Simulation summary

CsErCdTe3 (Cmcm, #63) | r²SCAN+rVV10 | density: 6.04 g/cm³ | energy above competing phases: -20 meV/atom [experiment: density = 6.016 g/cm³ (orthorhombic, X-ray density)]
V2CP MAX phase | r2SCAN meta-GGA | density: 5.46 g/cm³ | energy above competing phases: -21 meV/atom | cohesive energy: 5.87 eV/atom | states at Fermi level: 0.41 per eV per atom [experiment: density = 5.38 g/cm³ (theoretical density from lattice parameters)]